First-principles data

When Ta_W (site 1 of 2) in MoTiW2Te8 (P3m1) (1 out of 6) is calculated with hybrid DFT (HSE06), the density of states within about 0.4 eV of the Fermi energy is 0.203 states/eV per atom.